At the GFN1-xTB (tight binding) level, B2NP [P-6m2] (remark: doubtful: it relaxed to a cell whose proportions differ from the given one's by over 8%) shows a G_Hill of 15.79 GPa, a VRH-averaged elastic modulus E of 45.14 GPa, a stiffness matrix element C11 of 398.9 GPa, a stiffness matrix element C12 of 395.9 GPa, a stiffness matrix element C13 of 11.92 GPa and a stiffness matrix element C33 of 29.66 GPa.
According to DFT-LDA, MoSeTe [P-3m1] has a volume of 21.7 Å³ per atom.